Computed values

Task: estimate the r2SCAN meta-GGA result for aluminum at an interstitial site in silicon (Si) (q = +2, 1 unpaired spin).
Answer: nearest-neighbor Al–Si distance (4 Si atoms) 2.48 angstrom, Al–Si stretching force constant for the 4 nearest Si neighbors 5.1 eV/Å², distance from Al to each of its 5th through 10th closest Si neighbors 2.76 angstrom and Al–Si stretching force constant for the 5th to 10th nearest Si atoms 1.8 eV/Å²

Task: estimate the HSE06 on r2SCAN geometries result for an O atom (bonded to 1 In, 1 Ga and 2 Zn; 2.87 Å from the defect) at an O vacancy (charge 0; the missing O was bonded to 2 In and 2 Zn; nearest metals Zn at 1.6 Å, In at 1.9 Å, In at 2.4 Å, Zn at 2.6 Å and Ga at 3.3 Å) in a-InGaZnO (In:Ga:Zn = 1:1:2) (remark: such values missed their lab check; a learned potential made the glass).
Answer: C_Q(¹⁷O) -1.92 MHz

Task: estimate the rev-vdW-DF2//r2SCAN+rVV10 result for a rearranged form of amorphous Si3N4 with NH2 and NH, after adsorbing 1.7 HF per nm² (1.16 nm² cell) (remark: a rebuilt layer, which a real surface needn't reach; one patch of a glass that a learned potential made; the starting surface has a lower form).
Answer: ΔE$_{vac}$ vs. the unmodified surface (referenced to the potential deep in the slab) -0.38 eV

Task: estimate the BEEF-vdW on rev-vdW-DF2 geometries result for an ordered monolayer of the phosphonic acid C4H11O3P (R-PO(OH)2 → RPO3H* + ½ H2, R = butyl) on bare WC(0001), ending in W (3.9 molecules per square nanometre, with 2 in the computational cell) (remark: not checked against measurements).
Answer: grafting energy per molecule from the vapour onto the ungrafted surface (favourable when negative) -2.46 eV and bare-surface work function Φ$_0$ 5.11 eV

Task: estimate the HSE06 hybrid DFT result for W on Hf's site next to interstitial H in monoclinic HfO2 (P21/c) (net spin 2 μB at charge +1 and 1 μB at charge 0, in a metastable form at charge +1) (remark: a lower electronic state was found; such energies were too low in their lab check).
Answer: vertical optical ionization energy, electron to the conduction band, initial charge state 0 5.20 eV

Task: estimate the DFT-LDA result for wurtzite AlN with Sr on 12.5% of the cation sites and Zr on 12.5% of the cation sites (stress-free, one quasi-random Al36Sr6Zr6N48 cell) (remark: the same calculation in HSE06 missed its lab check).
Answer: theoretical band gap (counting any defect levels) 1.16 eV

Task: estimate the HISS result for interstitial F next to interstitial H in wurtzite GaN (P63mc) (net spin 0 μB at charge +2 and 1 μB at charge +1) (remark: the same atoms are lower as another defect; a lower electronic state was found; it has rearranged away from the named sites; one vibration describes it poorly; from an extrapolated curve; such values missed their lab check).
Answer: S (q = +1, from the q = +2 geometry) 140

Q: What does r2SCAN molecular dynamics give for the recoil ejection of H2O from the surface of α-cristobalite SiO$_2$(101) with 4.9 F per nm², further modified by adding HF (1.2 per nm²) (non-covalently held H$_2$O, kicked as one body along the outward surface normal, O depth 0.46 Å from the topmost atom, 1.63 nm² cell, 0 K) (remark: not checked against measurements)?
A: The residual outward E$_{trans}$ of escaped H$_2$O (est., E$_{recoil}$ = 0.4026 eV) is 0.15 eV and the residual outward E$_{trans}$ of escaped H$_2$O (est., E$_{recoil}$ = 0.671 eV) is 0.40 eV.